Computed values

| crystal | system | method | remark | final-state energy relative to the isolated neutral site and gas-phase H2 [eV] |
|---|---|---|---|---|
| vacant O site near the boundary between non-crystalline ZrO2 and non-crystalline Al2O3 | 0.6 Å into the amorphous ZrO2 from interface 1, total charge 0, reaction: the O vacancy + H2 → 2 H on its cations | HSE06 | one path at one site in one model; the H2 is bound to the site; an end point may not be fully relaxed; not checked against measurements | -0.61 |
| vacant O site near the boundary between non-crystalline Al2O3 and non-crystalline SiO2 | 5.2 Å into the amorphous Al2O3 from interface 1, total charge 0, reaction: among the atoms of the O vacancy + H2, a step that breaks Al-O, Al-H, Al-H, Al-O, Al-H and Al-O and forms Al-O, Al-O, Al-O and Al-H | r2SCAN+rVV10 | one path at one site in one model; the products have a lower arrangement; the end differs between HSE06 and r2SCAN; not checked against measurements | -0.89 |